We ran r2SCAN+rVV10 on Pd2Ca3 [R-3, #148] and found that its formation enthalpy is -0.59 eV atom⁻¹. When strontium zinc oxide [P3121, #152] is calculated with DFT (r2SCAN), the total magnetic moment per atom is 0.00 Bohr magnetons per atom. We ran DFT (r2SCAN) on Sr2CdWO6 [P21/c] and found that its rigidity modulus is 55 GPa and its Young's modulus is 146 GPa. When Sr2SiSe4 [P21/c] is calculated with r2SCAN+rVV10, the bulk modulus B is 32 GPa. When Zn3MgTe4 [P-43m, #215] is calculated with DFT (r2SCAN), the mean atomic volume is 29.9 Å3/atom. When GaPr2Te [Cmcm, #63] is calculated with DFT (r2SCAN), the formation energy of the most stable exchange antisite pair is 0.53 eV. When Ba3InN [C2/m] is calculated with DFT (r2SCAN), the maximum magnetic moment on an individual atom is 0.54 Bohr magnetons, the μ_0M_s is 0.00 T, the magnitude of the spin polarisation P at the Fermi energy is 0.00 % and the energy of the lowest non-ferromagnetic order relative to the ferromagnetic state is -51 meV per magnetic atom. We ran DFT (r2SCAN) on the (100) surface of Sc3ZrN3 [I-43m] and found that its workfunction is 2.97 eV. We ran r2SCAN+rVV10 on the (001) surface plane of RbGe3As3 [Pnma, #62] and found that its electron affinity at the semilocal level is 1.74 eV and its semilocal IP is 2.70 eV. When the (01-12) surface plane of Au4Ca3 [R-3, #148] is calculated with DFT (r2SCAN), the surface energy γ is 0.77 J m⁻². We ran DFT (r2SCAN) on GaCo3Mn2 [Cmmm, #65] and found that its bulk modulus B is 186 GPa. We ran r2SCANh on Zn8CdCa7O16 [Cm, #8] and found that its calculated Eg (with SOC) is 3.14 eV, its ρ_calc is 5.17 g/cm³ and its ΔE vs. competing phases is 50 meV/atom. When CuSe3Br [Pmna, #53] is calculated with hybrid DFT (HSE06), the valence band complexity factor Nv*K* from HSE06 is 1.0, the smallest eigenvalue of the HSE06 hole effective mass tensor is 0.77 m_0, the mh* in the heaviest direction (HSE06) is 1.68 m_0, the minimum same-k energy spacing between the topmost valence band and the next near the valence band maximum in HSE06 is 0.09 eV, the assured hole Fermi surface complexity factor (HSE06) is 1.0 and the assured DOS mass md* for holes from HSE06 is 1.15 m_0. We ran DFT (r2SCAN) on Pd6LaSi4 [P-6m2, #187] and found that its total magnetic moment per atom is 0.00 Bohr magnetons per atom. When V2MgO5 [Cmcm, #63] is calculated with the spin-polarised Bethe-Salpeter equation (on G0W0's levels from HSE06), the lowest ligand-field (d→d) transition energy in the Bethe-Salpeter approach is 1.37 eV. When Sc7PtB24O48 [P1, #1] is calculated with DFT (r2SCAN), the mean atomic volume is 11.3 Å3/atom. We ran a learned potential, on slabs that it relaxed and DFT didn't on HgPdEr4 [F-43m, #216] (face: (1 0 0)) and found that its weighted surface energy ⟨γ⟩ from the Wulff construction (slabs optimised with an ML potential, not with DFT) is 1.33 J m⁻², its surface area share of the dominant form in the equilibrium morphology (slabs relaxed by ML potential, not DFT) is 21 %, its Wulff shape flatness (MLIP-relaxed slabs, no DFT relaxation) is 1, its elongation of the equilibrium crystal shape from slabs relaxed with a machine-learned potential rather than DFT is 1, its equilibrium morphology sphericity (slabs optimised by ML potential, not by DFT) is 0.99 and its Wulff area fraction of {100} from slabs relaxed with a machine-learned potential and not with DFT is 1 %. When a neutral Se vacancy in ZnBeSe2 [I-42d] is calculated with hybrid DFT (HSE06), the net magnetic moment of the vacancy supercell relative to the pristine supercell is 0.00 Bohr magnetons. When the (213) surface plane of ZnAg2SiO4 [I-4, #82] is calculated with DFT (r2SCAN), the surface energy γ is 0.83 J m⁻². We ran HSE06 with spin-orbit coupling where it matters, over all directions on wolframite indium niobate and found that its me* is 1.34 m_0. We ran hybrid DFT (HSE06) on SnHgAs2 [I-42d, #122] and found that its calculated band gap is 0.00 eV. We ran DFT (r2SCAN) on Co2Fe2Ge [R-3m, #166] and found that its formation enthalpy is -0.13 eV atom⁻¹. We ran r2SCAN+rVV10 on In2Cd3Te6 [R3, #146] and found that its rigidity modulus is 13 GPa and its Young's modulus is 34 GPa. When Ni2Ti4As3 [Amm2, #38] is calculated with DFT (r2SCAN), the formation enthalpy is -0.86 eV atom⁻¹.